First-principles data

Formula & Space group & Case & Functional & Remark & Ionization potential [eV] \\
\hline
monoclinic Y2ScAlO6(010) surface & #14 & 8.3 Å slab & WC & - & 5.92 \\
Rb2TeO2F4 & - & (110) slab, t_film ≈ 10 Å, surface ∥ parent {10-10}_hex, K replacing the outermost Rb & DFT (PBEsol) & - & 6.18 \\
orthorhombic antiperovskite Ba3GeO(100) surface & - & 3.8 Å slab & HSE06 hybrid DFT & - & 2.17 \\
monoclinic SrLaAgSe3(100) surface & #11 & 22.9 Å slab & DFT (PBEsol) & - & 5.24 \\
trigonal CsRbZn2P2(11-20) surface & #164 & 4.1 Å slab & r2SCAN meta-GGA & - & 2.96 \\
BaCu2HfSe4 & I222 & (001) surface, 12.7 Å film & DFT (PBEsol) & - & 5.20 \\
ScHfTaO6 & P42nm & (100) surface, 4.8 Å film & HSE06 hybrid DFT & - & 8.82 \\
Zr2TiS3Se3 & - & Ta replacing Zr (TaZr) (next to 3 S and 3 Se) in a sheet, site fraction 1/6 & HISS & doubtful: the run may have ended in a false, metastable or unconverged electronic or spin state & 6.30 \\
LiBa2AgP2 & P-6m2 & (11-20) surface, 11.1 Å film & r2SCAN meta-GGA & - & 3.28 \\
rhombohedral Eu2PI(11-20) surface & #166 & 4.3 Å slab & HISS & doubtful: this k-mesh is coarse for a metal & 3.85 \\
orthorhombic PbVO3Cl(001) surface & #62 & 3.6 Å slab & r2SCAN meta-GGA & - & 7.47 \\
tetragonal RbNaSe(100) surface & #129 & 7.2 Å slab & DFT (PBEsol) & - & 3.78 \\
Pb2O3 (lead sesquioxide) & - & (001) slab, ~9 Å thick, outermost Pb replaced by Ge & HISS & - & 5.98 \\
orthorhombic CdHg2Se2Te(110) surface & #36 & 19.8 Å slab & r2SCAN meta-GGA & - & 5.44 \\
orthorhombic Ca2MgO3(001) surface & #71 & 9.8 Å slab & r2SCAN meta-GGA & - & 3.45 \\
monoclinic MgY2HfO6(010) surface & #14 & 5.7 Å slab & r2SCAN+D3(BJ) & - & 5.77 \\